Computed values

We ran r2SCAN on tetragonal Ni31Si (I4/mmm, #139) and found that its shear modulus is 104 GPa and its Young's modulus is 270 GPa.